Computed values

Q: What does DFT-PBEsol give for a neutral Nb vacancy in YNb3O6 (Cm) (Nb-rich)?
A: The formation energy is 3.64 eV.

Q: What does r2SCAN+U+rVV10 give for Cu23O12 (P-3m1) (remark: the magnetic order is undecided)?
A: The magnetic moment is 0.03 μB per atom.

Task: estimate the TASK result for orthorhombic SrLa2Ga2O7 (Ama2).
Answer: calculated excess of the least direct gap over the band gap in TASK 0.00 eV

Task: estimate the DFT-r2SCAN result for the (0001) trigonal RuIr3Te8 surface (P-3m1).
Answer: surface energy 0.21 J/m²

Task: estimate the DFT-r2SCAN result for monoclinic Sr10Ni5O19 (C2/m).
Answer: volume 13.1 Å³ per atom

Task: estimate the DFT-r2SCAN result for monoclinic La9O9(O3)(O2)4 (Cm).
Answer: volume 15.7 Å³ per atom

Q: What does DFT-r2SCAN give for the (001) tetragonal ordered WGe1.5Si0.5 surface (P-4m2) (slab: large)?
A: The adsorption energy of H by r2SCAN is -0.24 eV, the adsorption energy of Cl by r2SCAN is -0.86 eV and the adsorption energy of H less that of Cl by r2SCAN is 0.62 eV.

Task: estimate the DFT-r2SCAN result for the (001) tetragonal ordered Sn0.25Ge0.5Si0.25 surface (I-42d) (remark: may be polar).
Answer: surface energy 0.99 J/m²